Computed values

TlSe-type InGaTe2
functional: optB86b-vdW
theoretical E_gap: 0.00 eV

BaSrPbF6 [Imm2]
functional: hybrid DFT (HSE06)
theoretical E_gap: 6.36 eV